{"compound": "InBSb2", "space_group": "R3m", "method": "PBE", "energy of formation [eV/atom]": 0.43}
{"compound": "Sc2Fe3CrSi4", "space_group": "Pma2", "method": "PBE", "energy of formation [eV/atom]": -0.64}
{"compound": "VTaNbC3 (vanadium tantalum niobium carbide)", "space_group": "P-3m1", "system": "P-3m1 ordering, 33% unlike pairs", "method": "rSCAN", "remark": "doubtful: it includes the strain energy of another functional's geometry", "energy of formation [eV/atom]": -0.65}
{"compound": "Al4AsSb3", "space_group": "Cmmm", "method": "PBEsol", "energy of formation [eV/atom]": 0.13}